| Crystal | Case | Theory | Remark | Result |
|---|---|---|---|---|
| (111) face of silicon with every top atom singly terminated by hydrogen and a subsequent HCl loading of 2.6 nm⁻² | recoil ejection of Cl from the surface, chlorine at the very top of the slab, attached through 1 Cl–Si bond, recoiling perpendicularly outward, 0 K, 1.15 nm² cell | HSE06 on r2SCAN geometries | the same calculation in r2SCAN missed its lab check on differences between elements' cohesive energies | E_removal (neutral Cl to infinite separation, unrelaxed) 4.42 eV |
| rearranged form of α-cristobalite SiO2(101) with NH2 | recoil ejection of NH2 from the surface, kick along the outward normal to the group NH2 as a whole, which has 1 N-Si bond to the surface and whose N lies 0.89 Å below the highest atom, 1.63 nm² cell at 0 K | HSE06 on r2SCAN geometries | not checked against measurements | unrelaxed binding energy of NH2 (cost of removal as a neutral unit, all atoms fixed) 5.24 eV |